r2SCAN predicts that Mn on In's site in ZnInGaO4 (R3m) (ordered model, charge +1, 3 unpaired electrons) has an on-site force constant of Mn along the softest direction of 19.2 eV/Å², a Mn self-force constant in the principal direction of intermediate stiffness of 23.7 eV/Å² and an on-site IFC of Mn (stiffest axis) of 23.7 eV/Å².